First-principles data

| Formula | Symmetry | Case | Method | Remark | Result |
|---|---|---|---|---|---|
| hydrogen-terminated silicon (110) with one Si-H bond per top-layer atom | - | etch step (*Si)(*SiH)SiF2 + HF(g) + H2O(g) → (*Si)SiF3 + *SiH2 + H2O(g) (HF breaking the Si-Si chain bond, with H2O as the proton's relay; once the site has reacted with 1 HF), periodic slab with a lateral area of 1.25 nm² | r2SCAN+rVV10 | this method missed its lab check on barriers; a lower path may exist | activation barrier (from the adsorbed state) 1.22 eV; transition-state energy (relative to the separated reactants) 0.38 eV; reverse barrier (from the adsorbed products) 1.39 eV |
| PtCaSb | #62 | r2SCAN-optimized geometry with lattice parameters b < a < c | LAK + Boltzmann transport with a constant mean free path | the same calculation in r2SCAN missed its lab check; so anisotropic that a polycrystal's value can lie far from the mean | apparent carrier density from the size of the mean Hall coefficient at 295 K 2.75 ×10²² cm⁻³; Hall mobility at 295 K per nm of mean free path 1.18 cm²/(V s) |
| AlN | F-43m | P on N's site at the intrinsic stacking fault on (111), charge 0 | r2SCAN (VASP) | - | Bader charge of P (on the site nearest the fault plane) -2.3 e; shortest P-Al distance (on the site nearest the fault plane) 2.176 Å; displacement of P off its site (on the site nearest the fault plane) 0.01 Å; Bader charge of P (far from the fault) -2.3 e; shortest P-Al distance (far from the fault) 2.177 Å; displacement of P off its site (far from the fault) 0.01 Å |
| free pair of neutral niobium and ruthenium atoms | - | lowest-energy state found, classical scattering from the repulsive branch, as a function of c.m. collision energy | scalar-relativistic LDA | not checked against measurements | momentum-transfer cross section (at 100 eV) 4.29 Å²; momentum-transfer cross section (at 300 eV) 2.94 Å²; momentum-transfer cross section (at 1000 eV) 1.74 Å²; momentum-transfer cross section (at 3000 eV) 0.926 Å² |
| an isolated pair of neutral Ca and Cs atoms | - | lowest electronic state found, spin-unrestricted | scalar-relativistic MP2 | unlike r2SCAN's | net number of unpaired spins (1 Å apart) 1 |
| the aqueous cleavage of the Si-N bond of Si(NHSiH3)2(OH)-NHSiH3 (a cluster model of silicon nitride) by NH2OH (by its O) | - | 3 further explicit waters, etchant at 1 mol/L, associative path | r2SCAN-D4/SMD//B3LYP-D4 | this method missed its lab check | Gibbs energy of the third transition state relative to the separated reactants (Si-N breaks, 25 °C) 37.7 kJ/mol; Gibbs energy of the product complex relative to the separated reactants (25 °C) -4.7 kJ/mol |
| amorphous multicomponent oxide with In, Ga and Zn cations in a mole ratio of 2:2:1 | - | O atom (bonded to 2 In, 1 Ga and 1 Zn; 3.12 Å from the defect) at interstitial H (charge -1; as a hydroxyl; nearest metals Ga at 2.3 Å, In at 2.6 Å, In at 2.7 Å, Ga at 2.7 Å and In at 2.9 Å) | LAK on r2SCAN geometries | such values missed their lab check; a learned potential made the glass; the structure isn't a minimum in HSE06; metals trap two of the electrons, and in HSE06 such forms are almost never as stable as charge +1 | quadrupole coupling C_Q of ¹⁷O -1.29 MHz |
| an interstitial O2 molecule in amorphous In-Ga oxide (In:Ga = 2:1) | - | at a site beside a void where it rests at charge 0 as a triplet O2 molecule, with O bonded to In at 2.46 Å, and O bonded to no metal, Fermi level at the conduction band minimum, against O2 gas | HSE06 (relaxed in HSE06) | a learned potential made the glass; not checked against measurements, and a related check on crystals missed; without dispersion; one site in one model | formation energy (charge 0) 2.46 eV; formation energy (charge -1) 1.06 eV; formation energy (charge -2) 0.26 eV |
| unimolecular dissociation pathway CoF(NH$_{2}$)⁻ → NH$_{2}$⁻ + CoF in vacuum | - | - | ωB97M-V//ωB97X-D3(BJ) | not checked against measurements; a ground state's spin is unsure; spin-contaminated | dissociation energy at 0 K 4.24 eV |
| gas-phase EI fragmentation pathway HCO + e⁻ → CH + O⁺ + 2e⁻ | - | - | r2SCAN-D4//ωB97X-D3(BJ) | not checked against measurements | thermochemical threshold energy at 0 K 22.21 eV |
| gas-phase dissociative ionization e⁻ + AlMe(OMe)2 → Al(OMe)2⁺ + CH3 + 2 e⁻ | - | - | CCSD(T)//ωB97X-D3(BJ) | not checked against measurements | thermochemical threshold energy at 0 K 10.40 eV |
| gas-phase dissociative electron attachment e⁻ + c-C5HF7 → C5HF6 (SMILES F[C]1C(F)=CC(F)(F)C1(F)F) + F⁻ | - | parent molecule: 1,3,3,4,4,5,5-heptafluorocyclopentene | ωB97M-V//ωB97X-D3(BJ) | not checked against measurements | thermochemical threshold energy at 0 K 1.16 eV |
| a-InGaZnO$_{4}$ at a low density of 5.24 g/cm³ | - | Zn atom (bonded to 4 O; 3.88 Å from the defect) at interstitial H (charge -1; as a hydroxyl; nearest metals In at 2.5 Å, In at 2.7 Å, Zn at 2.8 Å, In at 2.8 Å and In at 3.1 Å) | HSE06 on r2SCAN geometries | such values missed their lab check; a learned potential made the glass; metals trap two of the electrons, and in HSE06 such forms are almost never as stable as charge +1; includes a lasting rearrangement of the glass | quadrupole coupling C_Q of ⁶⁷Zn -30.5 MHz |
| amorphous Ta$_{2}$O$_{5}$ with 4.7 OH per 100 Å² of surface | - | reaction O-H* + MoCl5 → O-MoCl4* + HCl at a full inhibitor layer of (dimethylamino)trimethylsilane (bound by SiMe3(NMe2) + H* → SiC3H9* + C2H7N; 3.9 per nm²), lateral cell area: 1.27 nm² | r2SCAN+rVV10 | not checked against measurements; a surface atom is drawn up, over an unknown barrier; from a constrained structure, not a true saddle; one patch of a glass that a learned potential made; the slab has a lower form | transition-state energy (relative to the separated reactants) 3.60 eV; activation barrier (from the adsorbed state) 4.12 eV; shift of the transition-state energy by the inhibitor (inhibited less uninhibited surface, each at its best site) 5.75 eV |
| a-Si$_{3}$N$_{4}$ surface bearing 4.3 NH$_{2}$ groups and 4.3 NH groups per nm² | - | Mo(CO)6 adsorbed on a full inhibitor layer of trichloro(propyl)silane (bound by Si(nPr)Cl3 + H* → SiC3H7Cl2* + HCl; 2.6 per nm²), less one molecule per cell,, lateral cell area: 1.16 nm² | rev-vdW-DF2//r2SCAN+rVV10 | not checked against measurements; one patch of a glass that a learned potential made; the slab has a lower form | molecular adsorption energy (negative if bound) -0.44 eV |
| 4H-SiC | #186 | sulfur on the carbon site (S$_{C}$), at the h site of C, total magnetic moment 0 μ_B for q = +2 and 1 μ_B for q = +1 | DD-r2SCAN | such values missed their lab check | vertical photoionization energy (electron release from charge +1) 1.57 eV; vertical emission energy if radiative (hole capture at charge +1) 1.93 eV |
| amorphous multicomponent oxide with In, Ga and Zn cations in a mole ratio of 3:2:1 | - | O atom (neighbours Ga at 1.83 Å (which has 4 O), Ga at 1.85 Å (4 O), Ga at 1.95 Å (5 O); 2.42 Å from the defect) at an O vacancy holding one H (charge +1; as H on metal; the missing O was bonded to 2 In and 2 Ga; nearest metals In at 2.0 Å, Ga at 2.3 Å, In at 2.3 Å, Ga at 2.4 Å and In at 2.9 Å) | r2SCAN ΔSCF | not checked against measurements; a learned potential made the glass; without the cell's charged background, about 0.2 eV higher per unit of positive charge | core-level O 1s binding-energy shift (relative to its element's mean in the defect-free film) 1.15 eV |
| gas-phase reaction SnMe4 + H2S → SnMe3(SH) + CH4 | - | - | transition-state theory on ωB97M-V//PBE0-D3(BJ) | not checked against measurements; the barrier from the reactants' complex may be much higher | log10 of the rate per molecule in s⁻¹ under 100 Pa of the co-reactant (200 °C) -13.7; log10 of the rate per molecule in s⁻¹ under 100 Pa of the co-reactant (300 °C) -10.6; log10 of the rate per molecule in s⁻¹ under 100 Pa of the co-reactant (400 °C) -8.5 |
| reactant complex of the gas-phase protolysis CuCl + (CH3)3CNH2 → Cu((CH3)3CNH) + HCl | - | spin singlet | ωB97X-D3(BJ) | - | Cu-Cl distance (bond that the reaction breaks) 2.09 Å; Cu-Cl Mayer bond order (bond that the reaction breaks) 0.96; H-N distance (bond that the reaction breaks) 1.02 Å; H-N Mayer bond order (bond that the reaction breaks) 0.96; Cu-N distance (bond that the reaction forms) 1.95 Å; Cu-N Mayer bond order (bond that the reaction forms) 0.51 |
| free pair of neutral helium and oxygen atoms | - | lowest state found, referenced to the free atoms | scalar-relativistic PBE0 | not checked against measurements | interaction energy (1.2 Å apart) 2.489 eV; interaction energy (1.3 Å apart) 2.210 eV; interaction energy (1.4 Å apart) 1.499 eV; interaction energy (1.5 Å apart) 1.010 eV; interaction energy (1.6 Å apart) 0.675 eV; interaction energy (1.8 Å apart) 0.293 eV |
| Se-site-doped 2H-WSe$_{2}$ (P63/mmc) with an atomic ratio N/(Se + N) of 1.56% (5.0×10²⁰ cm⁻³) | - | layered bulk, periodic dopants (q = 0), undoped r2SCAN+rVV10 cell, w/o SOC | LAK on r2SCAN+rVV10 geometries | not checked against measurements; its carriers are neither clearly free nor bound; the valence band edge is ill-defined | shift on doping of the lowest level into which the valence band edge splits (minority spin) -0.464 eV; spectral weight of the lowest level into which the valence band edge splits (minority spin) 25 %; shift on doping of the second-lowest level into which the valence band edge splits (minority spin) 0.255 eV; spectral weight of the second-lowest level into which the valence band edge splits (minority spin) 72 % |
| homogeneous gas-phase silylation step TaCl$_{5}$ + SiH$_{4}$ → Ta(SiH$_{3}$)Cl$_{4}$ + HCl | - | - | CCSD(T)//ωB97X-D3(BJ) | not checked against measurements; its basis overbinds saddles with such heavy atoms, so the barrier is probably too low | activation enthalpy at 298 K (from separated reactants, singlet path) 145.5 kJ/mol |
| the gas-phase dissociation Ru(C6H6)(C4H6)⁺ → Ru(C6H6)⁺ + 1,3-C4H6 | - | ligand: butadiene | ωB97M-V//ωB97X-D3(BJ) | not checked against measurements | dissociation energy at 0 K 3.24 eV |
| aluminum-doped ZrO$_{2}$ in the polar Pca2_1 phase, Al on 6.25% of cation sites with compensating V_O on 1.56% of O sites | - | (001) thin film under +2% epitaxial strain, equal biaxial, one Zr$_{30}$Al$_{2}$O$_{63}$ SQS supercell, single-domain, Cartesian 1 along the longest lattice vector of the polar cell, 3 along +P with fluorite as the zero of polarization | GGA-PBEsol | not checked against measurements | elastic constant C11 223 GPa; elastic constant C22 334 GPa; elastic constant C33 342 GPa; elastic constant C23 115 GPa; elastic constant C13 78 GPa; elastic constant C12 68 GPa |
| gas-phase dissociation V(vinyl)Cl3 → V(vinyl)Cl2 + Cl | - | - | CCSD(T)//ωB97X-D3(BJ) | not checked against measurements; some of this molecule's thresholds have a large triples correction | bond dissociation energy at 0 K 3.37 eV |
| amorphous multicomponent oxide with In, Ga and Zn cations in a mole ratio of 1:4:1 | - | O atom (bonded to 3 In at 2.03 to 2.10 Å), undefected host, quenched structure no. 2 | HSE06 on r2SCAN geometries | such values missed their lab check; a learned potential made the glass | quadrupole coupling C_Q of ¹⁷O 6.53 MHz |
| amorphous In-Ga oxide (In:Ga = 1:1) | - | O atom (bonded to 1 In and 2 Ga at 1.87 to 2.02 Å), defect-free, quenched sample 3 | LAK on r2SCAN geometries | such values missed their lab check; a learned potential made the glass | quadrupole coupling C_Q of ¹⁷O 4.77 MHz |
| electron-impact ion-pair formation from gas-phase SO$_{2}$F giving SOF⁺ and O⁻ | - | - | ωB97M-V//ωB97X-D3(BJ) | not checked against measurements | thermochemical threshold energy at 0 K 11.86 eV |
| HF* → F* + H* on F-precovered Mo(110) (10.7 F atoms/nm²) | - | simulation cell of 1.12 nm² in the surface plane | rev-vdW-DF2 | this method missed its lab check on clean surfaces' barriers; the layer rearranges into a higher form than its reference, and a lower one may exist; the layer has a lower arrangement that the search missed | reverse activation barrier from the separately adsorbed products 1.63 eV |
| bare Cu2O(111) | - | ordered monolayer of the amine C8H19N (R-NH2 → RNH2*, R = octyl) | rev-vdW-DF2 | not checked against measurements; a non-stoichiometric surface may be more stable; a small difference, which magnifies errors; at one density or more, not every molecule is bonded to the surface; at one density or more, includes a rearrangement of the surface | reaction energy per added molecule (on going from 3.23 to 4.84 per nm², negative if favourable) -1.1 eV |
| isolated slab with 12 metal-atom layers built from bulk ferroelectric Pca21 ZrO$_{2}$ in the (011) orientation | - | polarization along c, 1 F⁻ adsorbed on the positive surface and 1 O replaced by F on the negative surface per 38 Å² cell | r2SCAN+rVV10 | not checked against measurements | spacing between cation layers 1 and 2 (counted from the polarization's positive face) 1.400 Å; spacing between cation layers 2 and 3 (counted from the polarization's positive face) 1.986 Å; spacing between cation layers 3 and 4 (counted from the polarization's positive face) 1.741 Å; spacing between cation layers 4 and 5 (counted from the polarization's positive face) 1.825 Å; spacing between cation layers 5 and 6 (counted from the polarization's positive face) 1.776 Å; spacing between cation layers 6 and 7 (counted from the polarization's positive face) 1.801 Å |
| cubic Y2O3 | Ia-3 | Se on O's site | DD-RSH-CAM | the host's gap may be too wide | transition level above valence band (+4/+2) 2.17 eV; transition level below conduction band (+4/+2) 4.91 eV; transition level above valence band (+2/0) 2.95 eV; transition level below conduction band (+2/0) 4.13 eV |